Calculations on nonpolar layered hexagonal AlN with its layers held flat and titanium substituting for 4.17% of the cations and carbon for 4.17% of the anions (stress-free, one quasi-random Al46Ti2C2N46 cell) with r2SCAN+rVV10 yield an ECN of C of 5.0 and a mean bond length at C sites of 1.966 angstrom.